Calculated properties

Compound & Symmetry & System & Functional & Remark & Result \\
\hline
amorphous HfO2 with 6.7 OH per nm² & - & O atom (bonded to C; one of 2 alike) of intact adsorbed Co(CO)3(NO), coverage 0.84 per nm² & PBEsol ΔSCF on r2SCAN+rVV10 geometries & not checked against measurements; one small patch, and a learned potential made the glass; less sure, as electrons probably drifted into a level that the hole pulls down & chemical shift ΔE$_{b}$ of the oxygen 1s binding energy relative to oxygen bonded to carbon in Co(CO)$_{3}$(NO) vapour -1.12 eV \\
β-Ga$_{2}$O$_{3}$ & #12 & Ga-site Li paired with Ga-site Li, charge 0, on the Ga site with 4 O at 1.84 to 1.87 Å, atom: O with 1 O at 1.50 Å, 2 Ga at 1.96 to 2.14 Å and 1 Li at 2.05 Å, 2.1 Å from the defect & HSE06 ΔSCF on r2SCAN geometries & such values missed their lab check & O 1s XPS chemical shift vs. the equivalent site in the defect-free crystal 2.49 eV; O 1s core-level shift with respect to the site-averaged pristine bulk value 2.62 eV \\
amorphous In-Zn oxide (In:Zn = 1:2) & - & O atom (of a hydroxyl; neighbours Zn at 1.96 Å (which has 4 O), Zn at 2.18 Å (5 O), In at 2.28 Å (6 O); H at 1.000 Å; 1.0 Å from the defect) at interstitial H (charge -1; as a hydroxyl; nearest metals Zn at 2.5 Å, Zn at 2.7 Å, In at 2.8 Å, Zn at 2.8 Å and In at 3.1 Å) & HSE06 ΔSCF on r2SCAN geometries & a learned potential made the glass; it may ionize in a larger cell; metals trap two of the electrons, and in HSE06 such forms are almost never as stable as charge +1; includes a lasting rearrangement of the glass; without the cell's charged background, about 0.2 eV higher per unit of positive charge & O 1s core-level binding energy shift relative to the O average in the defect-free film 1.23 eV \\
4H-SiC & #186 & O interstitial paired with Si-site Be, 4H polytype, charge 0, on the Si site with 4 C at 1.89 to 1.90 Å, atom: O with 1 Be at 1.50 Å and 2 C at 1.58 Å, part of the defect & PBEsol ΔSCF on r2SCAN geometries & such values missed their lab check & O 1s core-level binding energy shift relative to substitutional O on the C site in charge state +2 -1.46 eV \\
amorphous indium gallium zinc oxide with an atomic ratio of In:Ga:Zn = 1:2:1 & - & O atom (neighbours Ga at 1.81 Å (which has 4 O), Zn at 2.08 Å (5 O), In at 2.14 Å (5 O); 2.91 Å from the defect) at interstitial H (charge -1; as H on metal; nearest metals Ga at 1.6 Å, Zn at 2.6 Å, Ga at 2.8 Å, Zn at 2.9 Å and In at 3.0 Å) & LAK ΔSCF on r2SCAN geometries & not checked against measurements; a learned potential made the glass; usually not the lowest form at this charge; includes a lasting rearrangement of the glass; without the cell's charged background, about 0.2 eV higher per unit of positive charge & O 1s core-level binding energy shift relative to the O average in the defect-free film -0.20 eV \\
α-Al$_{2}$O$_{3}$ & - & Al-site Si paired with Al-site Ga, charge +1, atom: O with 1 Si at 1.75 Å, 2 Al at 1.90 to 2.00 Å and 1 Ga at 2.18 Å, 1.8 Å from the defect & HSE06 ΔSCF on r2SCAN geometries & such values missed their lab check & O 1s core-electron binding energy shift (ΔCEBE) relative to the pristine lattice 0.69 eV \\
a-GaZnO (Ga:Zn = 1:1) & - & O atom (neighbours Ga at 1.85 Å (which has 4 O), Ga at 1.87 Å (4 O), Zn at 2.07 Å (5 O); 2.59 Å from the defect) at interstitial H (charge -1; as H on metal; nearest metals Zn at 1.7 Å, Zn at 1.7 Å, Ga at 2.6 Å, Ga at 3.0 Å and Zn at 3.4 Å) & HSE06 ΔSCF on r2SCAN geometries & not checked against measurements; a learned potential made the glass; the structure isn't a minimum in HSE06; usually not the lowest form at this charge; without the cell's charged background, about 0.2 eV higher per unit of positive charge & O 1s core-level binding energy shift relative to the O average in the defect-free film 0.07 eV \\
α-cristobalite SiO$_{2}$(101) surface with 4.9 single silanol groups per nm² & - & O atom (bonded to C and Zr; accepting an H bond from O; one of 4 alike) of intact adsorbed Zr(OEt)4, adsorbed at an areal density of 0.61/nm² & HSE06 ΔSCF on r2SCAN+rVV10 geometries & not checked against measurements & core-level O 1s binding-energy shift (relative to O bonded to C and Zr in gaseous Zr(OEt)4) 0.01 eV \\
amorphous indium gallium zinc oxide with an atomic ratio of In:Ga:Zn = 5:1:6 & - & O atom (of a hydroxyl; neighbours Zn at 2.04 Å (which has 4 O), Zn at 2.22 Å (5 O), In at 2.52 Å (6 O); H at 0.970 Å; 0.97 Å from the defect) at interstitial H (charge +1; as a hydroxyl; nearest metals Zn at 2.4 Å, Ga at 2.6 Å, Zn at 2.6 Å, Zn at 2.7 Å and In at 2.8 Å) & HSE06 ΔSCF on r2SCAN geometries & a learned potential made the glass; without the cell's charged background, about 0.2 eV higher per unit of positive charge & O 1s core-level binding energy shift relative to the O average in the defect-free film 1.53 eV \\
bare Pt(111) & - & O atom (in CO; bonded to C) of the adsorbed product of the step Ni(CO)4 → Ni(CO)3* + CO*, coverage 0.94 per nm² & PBEsol ΔSCF on r2SCAN+rVV10 geometries & not checked against measurements; the program warned about the relaxation's electronic state; the product may have lower forms & ΔBE(O 1s) vs. O bonded to C in Ni(CO)$_{4}$(g) (adsorbate-free surface work function Φ added) -4.00 eV \\
a-InGaO (In:Ga = 1:1) & - & O atom (neighbours Ga at 1.89 Å (which has 4 O), In at 2.09 Å (5 O), In at 2.22 Å (5 O), In at 2.30 Å (5 O); 2.52 Å from the defect) at an O vacancy holding one H (charge -1; as H on metal; the missing O was bonded to 1 In and 2 Ga; nearest metals Ga at 1.6 Å, Ga at 1.6 Å, In at 2.3 Å, In at 3.4 Å and Ga at 3.6 Å) & LAK ΔSCF on r2SCAN geometries & not checked against measurements; a learned potential made the glass; metals trap two of the electrons, and in HSE06 such forms are almost never as stable as charge +1; without the cell's charged background, about 0.2 eV higher per unit of positive charge & O 1s core-level binding energy shift relative to the O average in the defect-free film 0.21 eV \\
bare GaAs(110) surface & - & O atom (bonded to C, and to Ga of the surface) of intact adsorbed HCOOH, adsorbed at an areal density of 0.74/nm² & PBEsol ΔSCF on r2SCAN+rVV10 geometries & not checked against measurements; less sure, as electrons probably drifted into a level that the hole pulls down & chemical shift ΔE$_{b}$ of the oxygen 1s binding energy relative to oxygen bonded to carbon in HCOOH vapour -1.11 eV \\
Al$_{2}$O$_{3}$-on-GaN heterostructure with (0001) substrate orientation & - & O atom (bonded to 3 Al at 1.73 to 1.90 Å; 4.3 Å from the defect's centre; 2.9 Å into the amorphous Al2O3 from the interface at the Ga face (0001) of GaN) at interstitial H (charge -1; 3.3 Å into the amorphous Al2O3 from the interface at the Ga face (0001) of GaN) in a stack & r2SCAN ΔSCF on HSE06 geometries & atoms' shifts narrowly missed their lab check; one small model of the interface; the glass has partly ordered; includes a wider rearrangement of the stack & O 1s CLS vs. the same atom with the defect absent -0.08 eV \\
amorphous indium gallium zinc oxide with an atomic ratio of In:Ga:Zn = 2:3:1 & - & O atom (neighbours Ga at 1.87 Å (which has 6 O), In at 2.08 Å (6 O), In at 2.12 Å (5 O); 3.84 Å from the defect) at an O vacancy (charge +2; the missing O was bonded to 2 In and 2 Zn; nearest metals In at 1.8 Å, Zn at 2.0 Å, Zn at 2.3 Å, In at 3.0 Å and Ga at 3.3 Å) & HSE06 ΔSCF on r2SCAN geometries & not checked against measurements; a learned potential made the glass; without the cell's charged background, about 0.2 eV higher per unit of positive charge & O 1s core-level binding energy shift relative to the O average in the defect-free film -0.73 eV \\